formula, symmetry, system, functional, result
AgPt4(001), C2/m, 12.0 Å thick, PET-OMAD-S (machine-learned potential), surface energy 2.11 J m⁻²
Sr2AsI(11-20), R-3m, 18.2 Å thick, DFT-LDA, ionization potential (IP) 3.76 eV
NaLa2FeO6, R-3, "Ti substituting for La, 1 in 6", DD-r2SCANH, calculated energy separation between the highest filled and lowest empty states 1.741 eV; total spin moment ms of the cell 8 μ_B; highest spin magnetic moment among all atomic sites 2.713 μ_B
CdPb3S2Se2(10-10), R-3m, 6.0 Å thick, GGA-PBEsol, electron affinity 4.55 eV
V3PO7, -, "(11-20) slab, thickness t ≈ 8 Å (ordered-cell indices), Ti substitution at the outermost V sites", GGA-PBEsol, ionization potential (IP) 5.63 eV
Mo6W3V2Nb(010), Cmmm, 9.4 Å thick, MS-PBEl, "near-Fermi-level density of states (DOS, window half-width ≈ 0.2 eV) 0.908 states/eV per atom"
Nb2YO6(010), C2/m, 5.7 Å thick, GGA-PBEsol, workfunction 3.20 eV
LaYIn6, P4/mmm, "Zn substituting for In (next to 8 In, 2 La and 2 Y), 1 in 24", HSE06 hybrid DFT, energy of substitution 0.41 eV
LaCa3Sr2Te6, C2/m, -, GGA-PBEsol, "near-Fermi-level density of states (DOS, window half-width ≈ 0.4 eV) 0.277 states/eV per atom"
elemental silicon(110), Ia-3, H-terminated 7.0 Å slab, GGA-PBEsol, centre-to-centre vertical distance between the film's highest and lowest atoms other than hydrogen 6.769 Å; smallest separation between two non-hydrogen atoms 2.308 Å
SnCdKRb, Amm2, -, r2SCAN0, calculated energy gap 1.04 eV
AuCuCs2Cl6, I4/mmm, -, HSE06 hybrid DFT, atomic volume 30.8 Å3/atom